Computed values

Compound  Functional  Remark  Result
a single Cu adatom on W(110) with Mn in a quarter of its top layer  RPBE  not checked against measurements; the added element's arrangement is assumed  lowest hopping diffusion barrier 0.312 eV
single Mo adatom on monolayer MoS2 under 1.5% of biaxial tension  GGA-PBEsol  the same calculation in r2SCAN+rVV10 missed its lab check on barriers; the adatom is metastable, as it's lower once it enters or rearranges the surface; assumes that the spin changes freely along the path  lowest hopping diffusion barrier 0.873 eV
a single Cu adatom on Ru(0001) with Pd in a quarter of its top layer  r2SCAN+rVV10  not checked against measurements; the added element's arrangement is assumed  lowest hopping diffusion barrier 0.314 eV
single Cu adatom on Mo(110) with Sn in a quarter of its top layer  r2SCAN+rVV10  not checked against measurements; the added element's arrangement is assumed  lowest hopping diffusion barrier 0.689 eV
single Si adatom on clean AlN(10$\bar{1}$0)  GGA-PBEsol  the same calculation in r2SCAN+rVV10 missed its lab check on barriers  lowest hopping diffusion barrier 0.221 eV; hopping diffusion barrier along the second easiest direction 2.014 eV
isolated Mo adatom on Cl-terminated Si(100)-(2×1) (one Cl per dimer atom)  HSE06//r2SCAN+rVV10  the same calculation in r2SCAN+rVV10 missed its lab check on barriers; the adatom is metastable, as it's lower once it enters or rearranges the surface; it may sink or react before it hops; it lies within the top layers, so is no ordinary adatom; assumes that the spin changes freely along the path  lowest hopping diffusion barrier 0.751 eV; hopping diffusion barrier along the second easiest direction 0.777 eV
isolated Cu_ad on Ta(110) (biaxial tension, ε = 3%)  r2SCAN+rVV10  not checked against measurements; the program warned about an electronic state  lowest hopping diffusion barrier 0.340 eV
single Cu adatom on 2 ML pseudomorphic Zn/Cu(111)  GGA-PBEsol  not checked against measurements; the adatom is metastable, as it's lower once it enters or rearranges the surface; the added element's arrangement is assumed  lowest hopping diffusion barrier 0.039 eV